First-principles data

Calculations on the (100) surface of Au2Ag3 [Fdd2] (9.7 Å film) with DFT-HSE06 (remark: doubtful) yield a N(E) within ~0.2 eV of EF of 0.219 states/eV per atom.

Calculations on the Cu3AsSe4(010) surface [Pmn21] (13.4 Å film) with DFT-r2SCAN yield a work function of 5.48 eV.

Calculations on a neutral Co vacancy in LuCo3B2 [P6/mmm] (36-atom cell, from the pure elements) with PET-OMat-S (machine-learned potential) yield a ΔEf of 2.40 eV.

Calculations on the (11-20) surface of BaRh2Sb [R-3m] (9.0 Å film) with DFT-HSE06 (remark: doubtful: it includes the strain energy of another functional's geometry) yield an E_surf of 0.98 J m⁻².